Calculated properties

DFT (r2SCAN) gives TiNaKF$_{6}$ (No. 149) a lattice parameter a of 5.631 Å, a length of lattice vector c of 5.372 Å, a density of 2.521 g/cm3 and an average nearest-neighbor distance of 2.008 Å.
r2SCAN+D3(BJ) predicts that ordered MoSe$_{0.5}$Te$_{1.5}$ (No. 6) (-3% strain applied along the [100] axis) has a lattice parameter a of 6.111 Å, a b of 3.448 Å, a length of lattice vector c of 7.053 Å, a density of 7.304 g/cm3, an average nearest-neighbor distance of 2.633 Å and a minimum first-shell distance around Se of 2.507 Å.
HSE06+D3 gives COS (carbonyl sulfide) (No. 160) (at 4.5 GPa) a lattice parameter a of 5.540 Å, a length of lattice vector c of 5.538 Å, a density of 2.033 g/cm3, an average nearest-neighbor distance of 1.287 Å, a minimum first-shell distance around O of 1.161 Å and a maximum distance from O to its first-shell neighbors of 1.161 Å. Experimentally, COS (F0_2, R3m) at ambient pressure has a = 6.21, c = 5.87 Å (below 135 K).
DFT (r2SCAN) predicts that BiZnCaH (No. 156) has a lattice parameter a of 4.418 Å, a length of lattice vector c of 4.902 Å, a density of 6.321 g/cm3, an average nearest-neighbor distance of 2.145 Å and a mean nearest-neighbour (NN) distance of bismuth for a coordination number of 3 of 2.695 Å.
hybrid DFT (HSE06) predicts that ordered MgHf$_{0.5}$Ti$_{0.5}$N$_{2}$ (No. 10) (+1.5% strain applied along the [001] axis) has a lattice parameter a of 5.351 Å, a b of 3.081 Å, a length of lattice vector c of 5.423 Å, a density of 6.544 g/cm3, an average nearest-neighbor distance of 2.149 Å and a minimum first-shell distance around Mg of 2.209 Å.
hybrid DFT (HSE06) gives SrMgZn2F8 (Cmmm) a lattice parameter a of 6.738 Å, a b of 7.072 Å, a length of lattice vector c of 6.664 Å, a density of 4.128 g/cm3, an average nearest-neighbor distance of 2.060 Å and a mean nearest-neighbour (NN) distance of fluorine for a coordination number of 2 of 2.055 Å.
DFT (r2SCAN) gives Mg2Cd3S5 (R3m) (at 0.5 GPa) a lattice parameter a of 4.085 Å, a length of lattice vector c of 50.00 Å, a density of 3.765 g/cm3, an average nearest-neighbor distance of 2.480 Å, a minimum first-shell distance around Cd of 2.525 Å and a maximum distance from Cd to its first-shell neighbors of 2.540 Å.
DFT (r2SCAN) predicts that Al$_{3}$V$_{4}$ (No. 139) has a lattice parameter a of 3.130 Å, a length of lattice vector c of 20.27 Å, a density of 4.761 g/cm3 and an average nearest-neighbor distance of 2.571 Å.
r2SCAN+D3(BJ) predicts that AlBr$_{2}$I (No. 2) (at 2 GPa) has a lattice parameter a of 6.568 Å, a b of 7.289 Å, a length of lattice vector c of 6.889 Å, a density of 4.192 g/cm3, an average nearest-neighbor distance of 2.332 Å and a minimum first-shell distance around I of 2.464 Å.
DFT-PBEsol gives PdSrTe (No. 187) a lattice parameter a of 4.573 Å, a length of lattice vector c of 4.286 Å, a density of 6.882 g/cm3 and an average nearest-neighbor distance of 2.894 Å.
DFT (r2SCAN) predicts that AgAsO$_{3}$ (No. 12) has a lattice parameter a of 4.998 Å, a b of 8.442 Å, a length of lattice vector c of 6.242 Å, a density of 6.291 g/cm3, an average nearest-neighbor distance of 1.933 Å and a cell angle beta (conventional cell) of 112.3 degrees.
DFT (r2SCAN) gives InZnSr$_{4}$ (No. 123) a lattice parameter a of 4.030 Å, a length of lattice vector c of 14.50 Å, a density of 3.743 g/cm3 and an average nearest-neighbor distance of 3.433 Å.